DFT results

formula & system & functional & remark & ΔE‡ relative to the separated reactants [eV] & activation barrier relative to the adsorbed state [eV] \\
\hline
bare copper(111) & reaction [C6H6N]* + Hf(OiPr)4 → OiPr* + [C6H6N]Hf(OiPr)3 (Hf(OiPr)4 = tetraisopropoxohafnium) at a full inhibitor layer of aniline (bound by aniline → C6H6N* + ½ H2; 5.4 per nm²), less one molecule per cell,, simulation cell cross-section 1.48 nm² & r2SCAN+rVV10 & not checked against measurements; a surface atom is drawn up, over an unknown barrier; an inhibitor lifts off the surface, over an unknown barrier; from a constrained structure, not a true saddle & 2.20 & 3.07 \\